Computed values

r2SCAN predicts that an O atom (bonded to 1 Ga and 2 Zn at 1.80 to 2.01 Å) in amorphous InGaZnO4 of low density (4.75 g/cm³) (defect-free, quenched sample 6) (remark: such values missed their lab check; a learned potential made the glass) has a quadrupole coupling C_Q of ¹⁷O of 4.03 MHz and a field-gradient asymmetry η of 0.47.
r2SCAN (VASP) predicts that interstitial He at the I3 (T2) stacking fault on (0001) in Si (silicon) (P63/mmc, #194) (defect charge of 0) (remark: not checked against measurements) has a segregation energy (on the lowest site in or beside the fault, negative if bound) of -0.003 eV.
r2SCAN-D4//ωB97X-D3(BJ) gives the gas-phase dissociative electron attachment e⁻ + SF5Cl → SF5 + Cl⁻ (remark: not checked against measurements) a thermochemical threshold energy at 0 K of -1.24 eV.
HSE06 on r2SCAN geometries predicts that a Zn atom (bonded to 4 O; 3.95 Å from the defect) at interstitial H (charge -1; as H on metal; nearest metals In at 1.7 Å, Ga at 2.6 Å, Zn at 2.7 Å, Ga at 2.8 Å and Zn at 3.1 Å) in amorphous In-Ga-Zn oxide (In:Ga:Zn = 2:1:3) (remark: such values missed their lab check; a learned potential made the glass; usually not the lowest form at this charge; includes a lasting rearrangement of the glass) has a quadrupole coupling C_Q of ⁶⁷Zn of 24.8 MHz.
binary-encounter-Bethe (BEB) theory on Hartree-Fock orbitals with an ωB97M-V threshold predicts that gaseous RhCl(PF3) (name: chloro(trifluorophosphine)rhodium) (remark: not checked against measurements; Hartree-Fock's electronic state may differ from DFT's; a ground state's spin is unsure) has a peak total electron-impact ionization cross section of 12.9 Å² and an electron energy at the peak of the ionization cross section of 90 eV.
r2SCAN+rVV10 gives the reaction OH* + BuPO3H2 → O2P(OH)Bu* + H2O (BuPO3H2 = butylphosphonic acid) on O-covered TiN(111) (1 ML O in the sites the next N layer would occupy), 1/3 of the O carrying H (surface cell area 0.93 nm²) (remark: not checked against measurements) a reaction energy (from the separated reactants to the separated products) of -0.47 eV.
PBEsol ΔSCF on r2SCAN+rVV10 geometries gives an F atom (in F5W; bonded to W, and to Hf of the surface; one of 2 alike) of reacted WF6 (split into F5W (on Hf and O) and F (on Hf)) on clean m-HfO2(-111) (0.76 nm⁻² coverage) (remark: not checked against measurements; other products may be lower) a core-level F 1s binding-energy shift (relative to F bonded to W in gaseous WF6) of -3.70 eV.
ωB97M-V without VV10//ωB97X-D3(BJ) gives gaseous RuCpMe (name: (cyclopentadienyl)(methyl)ruthenium) (remark: not checked against measurements) a mean static electronic polarizability of 15.0 Å³.
transition-state theory on r2SCAN+rVV10 gives the reaction OH* + nPrCOOH → C4H7O2* + H2O (nPrCOOH = butanoic acid) on amorphous SiO2 surface with an OH density of 4.1 nm⁻² (A = 1.45 nm², P = 10 Pa) (remark: this method missed its lab check on sticking probabilities; one patch of a glass that a learned potential made; the slab has a lower form) a Arrhenius activation energy of the reaction from the adsorbed state (250 °C) of 1.03 eV, a log10 of the prefactor of the reaction from the adsorbed state in s⁻¹ (250 °C) of 12.6, a log10 of the rate constant of the reaction from the adsorbed state in s⁻¹ (250 °C) of 2.7, a log10 of the reverse rate constant in s⁻¹ (250 °C) of 7.6 and a log10 of the reaction probability per collision (250 °C) of -4.0.
HSE06+rVV10 on r2SCAN+rVV10 geometries predicts that one Sn atom on free-standing monolayer 1H-MoSe2 with a vacancy of one Mo and three of its Se neighbours (cut from the upper face) (where it lands from above, in a periodic sheet of 77 atoms) has a highest filled level relative to the vacuum (on the atom's side) of -5.36 eV and a lowest empty level relative to the vacuum (on the atom's side) of -4.55 eV.
rev-vdW-DF2 predicts that CH3CH(CH3)CH(CH3)CH3* dissociation to CH3CH(CH3)C(CH3)CH3* + H* over the Ru/Si-terminated CsCl-type RuSi(110) slab (remark: the barrier may be too low, as DFT didn't follow the whole path) has a C-H distance in the transition state (breaking bond) of 1.91 Å, a magnitude of the transition state's imaginary frequency (rigid slab) of 291 cm-1, a net Bader charge on the adsorbate in the transition state of -0.20 e and a zero-point correction to the forward barrier of -0.14 eV.
PBEsol predicts that randomly placed Si vacancies in TiSi2 (Fddd) (11.9 per 100 lattice sites, or 18% of the Si sites) (remark: the lattice partly rebuilt itself on relaxing; a cell changed shape, which a film might not allow; not fully relaxed) has a shortest distance from Ti to the nearest Ti of 2.46 Å, a shortest distance from Ti to the nearest Si of 2.39 Å and a shortest distance from Si to the nearest Si of 2.28 Å.
HSE06 predicts that a single F-for-O substitution in an amorphous oxide with cation composition In:Ga:Zn = 3:2:1 (in place of an O atom that had three In neighbors at 2.08, 2.13 and 2.27 Å, Fermi level at the bottom of the conduction band, with 1/2 F2 and 1/2 O2 as references) (remark: a learned potential made the glass; not checked against measurements; one site in one model) has a formation energy (charge +1) of -1.31 eV and a formation energy (charge -1) of -0.41 eV.
rev-vdW-DF2 predicts that the reaction Mo((CH3)3CNH)(NH3)* → Mo((CH3)3CNH)(NH2)* + H* on Mo/N-terminated β-Mo2N(001) (remark: the program warned about an electronic state) has a N-H distance in the transition state (breaking bond) of 1.33 Å, a magnitude of the transition state's imaginary frequency (rigid slab) of 1133 cm-1, a net Bader charge on the adsorbate in the transition state of -0.31 e and a zero-point correction to the forward barrier of -0.17 eV.
rev-vdW-DF2 gives the (102) surface of Al3Ti (I4/mmm) (axes: 3.8 × 3.8 × 8.6 Å) (remark: not checked against measurements) a surface energy of 2.07 J/m².
r2SCAN predicts that a substitutional bismuth impurity at the phosphorus site (BiP) in ordered Ga0.25Al0.75P (P-43m, #215) (atomically ordered alloy) has a Bader charge of the Bi atom (defect charge +1) of -1.18 e and a Bader charge of the Bi atom (defect charge 0) of -1.45 e.